Computed values

Crystal; Symmetry; Functional; Elastic tensor component C44 [GPa]; Poisson's ratio (Voigt–Reuss–Hill average); Longitudinal wave speed c_L in a polycrystal [km/s]; v_t (polycrystal) [km/s]; Debye temperature from elastic wave velocities [K]
B4NbZr; P6/mmm, No. 191; PET-OMAD-S (machine-learned potential); 229.6; 0.162; 8.638; 5.486; 846.9